Simulation summary

According to r2SCAN+U, triclinic ScCrV₂O₆ (P1, triclinic) has an elastic modulus c45 of -3.8 GPa, an elastic modulus c46 of 2.5 GPa and an elastic modulus c56 of 2.4 GPa. At the r²SCAN level, cubic BaNiAl (P2₁3, cubic) shows an elastic modulus c11 of 60.9 GPa, an elastic modulus c12 of 38.6 GPa and an elastic modulus c44 of 11.0 GPa. According to r2SCAN+rVV10, rhombohedral Ti₂Se₂S (R3̄m, rhombohedral) has an elastic modulus c11 of 155 GPa, an elastic modulus c12 of 35.4 GPa, an elastic modulus c13 of 19.8 GPa, an elastic modulus c33 of 58.5 GPa, an elastic modulus c44 of 17.2 GPa and an elastic modulus c14 of -6.4 GPa. According to r²SCAN, trigonal Y₃ZnIn₂ (P3̄m1, trigonal) has an elastic modulus c11 of 122 GPa, an elastic modulus c12 of 42.1 GPa, an elastic modulus c13 of 28.5 GPa, an elastic modulus c33 of 134 GPa, an elastic modulus c44 of 28.0 GPa and an elastic modulus c14 of -18.7 GPa. At the r²SCAN level, alpha-ZnP₂O₆ (C2/c, monoclinic) shows an elastic modulus c11 of 143 GPa, an elastic modulus c12 of 49.3 GPa, an elastic modulus c13 of 53.9 GPa, an elastic modulus c22 of 120 GPa, an elastic modulus c23 of 58.6 GPa and an elastic modulus c33 of 214 GPa. According to r²SCAN, monoclinic Sb₂O₂(Se₂O₅)(SeO₃)₂ (Pc, monoclinic) has an elastic modulus c11 of 98.5 GPa, an elastic modulus c12 of 23.8 GPa, an elastic modulus c13 of 24.7 GPa, an elastic modulus c22 of 54.7 GPa, an elastic modulus c23 of 21.1 GPa and an elastic modulus c33 of 181 GPa. At the r²SCAN level, tetragonal LaIr₄B₄ (P4₂/n, tetragonal) shows an elastic modulus c11 of 345 GPa, an elastic modulus c12 of 167 GPa, an elastic modulus c13 of 188 GPa, an elastic modulus c33 of 415 GPa, an elastic modulus c44 of 91.5 GPa and an elastic modulus c66 of 95.0 GPa. According to r²SCAN, orthorhombic Sr₂GdO₄ (Pbam, orthorhombic) has an elastic modulus c44 of 47.0 GPa, an elastic modulus c55 of 35.2 GPa and an elastic modulus c66 of 45.3 GPa. At the r²SCAN level, monoclinic LaRhZn₁₁ (C2/m, monoclinic) shows an elastic modulus c11 of 160 GPa, an elastic modulus c12 of 62.5 GPa, an elastic modulus c13 of 61.8 GPa, an elastic modulus c22 of 160 GPa, an elastic modulus c23 of 72.5 GPa and an elastic modulus c33 of 147 GPa. According to r2SCAN+rVV10, monoclinic Y₂OI₃ (C2/m, monoclinic) has an elastic modulus c44 of 10.7 GPa, an elastic modulus c55 of 7.3 GPa, an elastic modulus c66 of 9.2 GPa, an elastic modulus c15 of 0.7 GPa, an elastic modulus c25 of -0.9 GPa and an elastic modulus c35 of -1.5 GPa. At the r²SCAN level, monoclinic Ca₅Al (C2/m, monoclinic) shows an elastic modulus c11 of 38.6 GPa, an elastic modulus c12 of 12.6 GPa, an elastic modulus c13 of 8.6 GPa, an elastic modulus c22 of 43.2 GPa, an elastic modulus c23 of 14.5 GPa and an elastic modulus c33 of 33.1 GPa. At the r²SCAN level, monoclinic NdPO₄ shows an elastic modulus c46 of -14.5 GPa.